With HSE06+D3, we obtain for C6H18Cl4P2Si (P21/c) a shortest center-to-vertex distance in the H coordination polyhedron of 1.087 angstrom and a maximum first-shell H–neighbour separation r_max of 1.092 angstrom.
Calculations on monoclinic C18H10Cl2N2O4 (P2_1/c) (P = 4 GPa) with r2SCAN+D3(BJ) (remark: doubtful: a label or description may not fit the structure that was computed) yield a shortest center-to-vertex distance in the H coordination polyhedron of 1.075 angstrom and a maximum first-shell H–neighbour separation r_max of 1.095 angstrom.
With HSE06+D3, we obtain for monoclinic C6H2F4O2 (P2_1/c) a shortest center-to-vertex distance in the H coordination polyhedron of 0.985 angstrom and a maximum first-shell H–neighbour separation r_max of 0.985 angstrom.
Calculations on monoclinic C4H2N4S4 (C2/c) with HSE06+D3 yield a shortest center-to-vertex distance in the H coordination polyhedron of 1.083 angstrom and a maximum first-shell H–neighbour separation r_max of 1.083 angstrom.
Calculations on monoclinic C2H12B2N2 (P2_1/c) with HSE06+D3 yield a shortest center-to-vertex distance in the H coordination polyhedron of 1.020 angstrom and a maximum first-shell H–neighbour separation r_max of 1.226 angstrom.
With r2SCAN+rVV10, we obtain for C10H10Br2N2Pd (C2/m) a shortest center-to-vertex distance in the H coordination polyhedron of 1.083 angstrom and a maximum first-shell H–neighbour separation r_max of 1.085 angstrom.
With r2SCAN+D3(BJ), we obtain for triclinic C11H15CuCl2N2O2 (P1) (remark: doubtful: two programs disagree under rVV10) a shortest center-to-vertex distance in the H coordination polyhedron of 0.973 angstrom.
Calculations on monoclinic C8H7Cl4N2O2 (P2_1/m) with r2SCAN+D3(BJ) yield a shortest center-to-vertex distance in the H coordination polyhedron of 1.016 angstrom and a maximum first-shell H–neighbour separation r_max of 1.091 angstrom.
Calculations on monoclinic tetrathiafulvalene (C6H4S4) with r2SCAN+D3(BJ) yield a shortest center-to-vertex distance in the H coordination polyhedron of 1.080 angstrom and a maximum first-shell H–neighbour separation r_max of 1.081 angstrom.
With r2SCAN+D3(BJ), we obtain for monoclinic C3H5AuClN (P2_1/m) a shortest center-to-vertex distance in the H coordination polyhedron of 1.088 angstrom and a maximum first-shell H–neighbour separation r_max of 1.093 angstrom.
With HSE06+D3, we obtain for monoclinic C20H8N2S4 (P2_1/c) a shortest center-to-vertex distance in the H coordination polyhedron of 1.079 angstrom and a maximum first-shell H–neighbour separation r_max of 1.081 angstrom.
Calculations on C8H4N2 (P21/c) with HSE06+D3 yield a shortest center-to-vertex distance in the H coordination polyhedron of 1.080 angstrom and a maximum first-shell H–neighbour separation r_max of 1.082 angstrom.
With r2SCAN+D3(BJ), we obtain for monoclinic C10H2Cl2O2S2 (P2_1/c) a shortest center-to-vertex distance in the H coordination polyhedron of 1.078 angstrom and a maximum first-shell H–neighbour separation r_max of 1.080 angstrom.
Calculations on Sn2H2Cl4 (P21/c) with r2SCAN+rVV10 yield a shortest center-to-vertex distance in the H coordination polyhedron of 1.699 angstrom and a maximum first-shell H–neighbour separation r_max of 1.699 angstrom.
Calculations on monoclinic C4H7BrINS2 (Cc) with r2SCAN+D3(BJ) yield a shortest center-to-vertex distance in the H coordination polyhedron of 1.084 angstrom and a maximum first-shell H–neighbour separation r_max of 1.096 angstrom.
Calculations on C7H4Br2O (P21/m) with HSE06+D3 yield a shortest center-to-vertex distance in the H coordination polyhedron of 1.084 angstrom and a maximum first-shell H–neighbour separation r_max of 1.084 angstrom.
With r2SCAN+D3(BJ), we obtain for monoclinic C4H3BrN2 (P2_1/c) a shortest center-to-vertex distance in the H coordination polyhedron of 1.085 angstrom and a maximum first-shell H–neighbour separation r_max of 1.086 angstrom.